Calculated properties

When tetragonal Hg2BaAs2 (I4/mmm, no. 139) is calculated with DFT-PBEsol, the atomic volume is 25.4 Å3/atom.